First-principles data

* Zn–In pair (neutral atoms, isolated), lowest electronic state found, relative to the separate atoms: scalar-relativistic MP2 (remark: not checked against measurements) pair interaction energy at an interatomic distance of 0.8 Å 420.5 eV, pair interaction energy at an interatomic distance of 0.9 Å 266.9 eV, pair interaction energy at an interatomic distance of 1 Å 168.7 eV, pair interaction energy at an interatomic distance of 1.1 Å 105.2 eV, pair interaction energy at an interatomic distance of 1.2 Å 66.26 eV, pair interaction energy at an interatomic distance of 1.3 Å 42.37 eV